First-principles data

* tetragonal Sr$_2$AuZn$_3$Sn$_4$ [P$\bar{4}$m2]: r2SCAN E$_{form}$ -0.43 eV atom⁻¹
* monoclinic RbAg$_3$Se$_2$ [C2/m]: r2SCAN E$_{form}$ -0.52 eV atom⁻¹
* Ca2Ni3IrSi4 [P-4m2]: r2SCAN E$_{form}$ -0.73 eV atom⁻¹
* tetragonal Cs$_2$VBr$_2$Cl$_4$ [I4/mmm]: r2SCAN+U+rVV10 E$_{form}$ -1.70 eV atom⁻¹
* LaBi3S6 [P21/m]: r2SCAN+rVV10 E$_{form}$ -0.98 eV atom⁻¹
* rhombohedral TlAg$_2$InBr$_6$ [R3]: r2SCAN+rVV10 E$_{form}$ -0.73 eV atom⁻¹
* ZrNb2Sn [Cmcm]: r2SCAN E$_{form}$ -0.30 eV atom⁻¹
* tetragonal GaSn$_2$Sb [I$\bar{4}$2d]: r2SCAN+rVV10 E$_{form}$ -0.02 eV atom⁻¹
* trigonal Ti$_2$NH [P3m1]: r2SCAN E$_{form}$ -1.31 eV atom⁻¹
* monoclinic Ca$_2$MnIrO$_6$ [P2$_1$/c]: r2SCAN+U E$_{form}$ -2.25 eV atom⁻¹
* monoclinic Ca$_2$SiO$_4$ [P2$_1$/m]: r2SCAN E$_{form}$ -3.25 eV atom⁻¹ [experiment: Ca2SiO4 (phase not stated): formation enthalpy -2328.4 kJ/mol (298 K)]
* SrCo2Si [P63/mmc]: r2SCAN E$_{form}$ -0.28 eV atom⁻¹
* monoclinic Ba$_2$La$_3$Se$_6$ [C2/m]: r2SCAN+rVV10 E$_{form}$ -2.30 eV atom⁻¹
* tetragonal Ag$_2$Au$_5$Zn [I4/mmm]: r2SCAN E$_{form}$ -0.10 eV atom⁻¹
* monoclinic Ba$_2$CeBr$_8$ [C2/m]: r2SCAN+rVV10 E$_{form}$ -2.08 eV atom⁻¹
* hexagonal Ti$_3$InBi$_5$ [P6/mmm]: r2SCAN+rVV10 E$_{form}$ -0.13 eV atom⁻¹
* tetragonal Ni$_3$RhGa$_4$ [I4/mmm]: r2SCAN E$_{form}$ -0.42 eV atom⁻¹
* CsAlCl4 [Pnma]: r2SCAN+rVV10 E$_{form}$ -2.15 eV atom⁻¹
* half-Heusler TiCoSb: r2SCAN E$_{form}$ -0.66 eV atom⁻¹
* monoclinic Rb$_2$Cd$_3$SiAs$_4$ [Cm]: r2SCAN+rVV10 E$_{form}$ -0.35 eV atom⁻¹
* Ba2MnCmO6 [Fm-3m]: r2SCAN+U E$_{form}$ -2.81 eV atom⁻¹
* monoclinic BaSc(BO$_3$)$_2$ [C2/c]: r2SCAN E$_{form}$ -2.89 eV atom⁻¹
* hexagonal V$_4$Al$_{23}$ [P6$_3$/mmc]: r2SCAN E$_{form}$ -0.18 eV atom⁻¹
* orthorhombic Rb$_5$TlS$_4$ [Pmmn]: r2SCAN+rVV10 E$_{form}$ -1.07 eV atom⁻¹
* monoclinic C$_6$H$_8$Cl$_2$N$_4$O$_8$ [P2$_1$/c]: r2SCAN+rVV10 E$_{form}$ -0.13 eV atom⁻¹
* rhombohedral PdPt$_4$Se$_8$ [R$\bar{3}$m]: r2SCAN E$_{form}$ -0.38 eV atom⁻¹
* hexagonal KScO$_2$ [P6$_3$/mmc]: r2SCAN E$_{form}$ -3.02 eV atom⁻¹
* tetragonal Ti$_2$IrPt [P4/mmm]: r2SCAN E$_{form}$ -0.95 eV atom⁻¹
* tetragonal Hf$_2$CoIr [P4/mmm]: r2SCAN E$_{form}$ -0.73 eV atom⁻¹
* orthorhombic Sc$_2$RuGe$_2$ [Immm]: r2SCAN E$_{form}$ -0.78 eV atom⁻¹
* Cs2KScAt6 [Fm-3m]: r2SCAN+rVV10 E$_{form}$ -1.37 eV atom⁻¹
* YHfCo2Zn [Imm2]: r2SCAN E$_{form}$ -0.19 eV atom⁻¹